Computed values

| crystal | system | method | remark | result |
|---|---|---|---|---|
| amorphous Si2N2O with 1.7 NH2, 3.4 OH and 3.4 NH per nm² | band of the symmetric N-H stretch of NH2 bonded to Si (2 modes per cell), 1.2 nm² cell | PBEsol | one small patch, and a learned potential made the glass | average length of the stretching bonds 1.022 Å |
| hydroxylated monoclinic HfO2(-111), with 2.3 terminal OH and 2.3 bridging OH per nm² | band of the antisymmetric C-O stretch of O bonded to C and Hf (one mode per cell) at the reacting site after the step OH* + CF3COOH → O2CCF3* + H2O, 1.3 nm² cell | rev-vdW-DF2 | the product may have lower forms | average length of the stretching bonds 1.257 Å |
| amorphous SiO₂ with a surface OH density of 4.1 nm⁻² | band of the Si-O stretch of O bonded to Hf and Si (mixed with the symmetric Hf-O stretch of O bonded to Hf and Si; the higher in wavenumber of 2 such; one mode per cell) at the reacting site after the step O-H* + O-HfCl3* → (O)2HfCl2* + HCl (earlier: HfCl4 binds at O-H and loses Cl as HCl), cell area 1.5 nm² | rev-vdW-DF2 | one small patch, and a learned potential made the glass; the product may have lower forms | average length of the stretching bonds 1.631 Å |
| OH/H-terminated Si(100)-(2×1) (one of each per dimer, all OH on the same side of the dimer row) | band of the O-H stretch of OH bonded to Si (4 modes per cell), cell area 1.2 nm² | PBEsol | - | average length of the stretching bonds 0.974 Å |
| (0001)-oriented β-Si₃N₄ with 6.0 NH₂ and 6.0 NH surface species per nm² | band of the Mo-N stretch of NH2 bonded to Mo (one mode per cell) at the reacting site after the step N-MoF5* + NH3 → N-MoF4(NH2)* + HF (earlier: MoF6 binds at N-H and loses F as HF; one surface proton had also moved), cell area 1.5 nm² | rev-vdW-DF2 | the product may have lower forms | average length of the stretching bonds 1.945 Å |
| Ge(110) slab with H atoms on the remaining surface sites | band of the symmetric Si-H stretch of SiH3 bonded to Ge (one mode per cell) at the reacting site after the step SiH4(g) → SiH3* + H* (at two bonded surface atoms (bare Ge and bare Ge)), cell area 1.4 nm² | r2SCAN+rVV10 | the product may have lower forms | average length of the stretching bonds 1.486 Å; interatomic force constant along the bond axis, from the Cartesian Hessian 16.6 eV/Å² |
| bare Ru(0001) | band of the antisymmetric N-C stretch of CH3 bonded to N (mixed with the rock of CH3 bonded to N; skeletal bend at Ru bonded to N and 9 Ru; one mode per cell) at the reacting site before the step NMe2* + H* → HNMe2 (earlier: HNMe2 dissociates at a bond to H), 1.0 nm² cell | PBEsol | - | average length of the stretching bonds 1.457 Å |
| AlN(10-10), with one NH2 on each top Al and one H on each top N | band of the Al-N stretch of NH2 bonded to Al (mixed with the motion of the slab's own bonds; 2 modes per cell) at the reacting site before the step N-H* + HfCl4 → N-HfCl3* + HCl, 0.9 nm² cell | r2SCAN+rVV10 | - | average length of the stretching bonds 1.829 Å; interatomic force constant along the bond axis, from the Cartesian Hessian 15.4 eV/Å²; contribution of the assigned motion to the band 65 % |